Calculated properties

formula; symmetry; theory; remark; mean first-shell distance at the Mn site [Å]
PtMn₅; C2/m, no. 12; PBEsol; doubtful; 2.670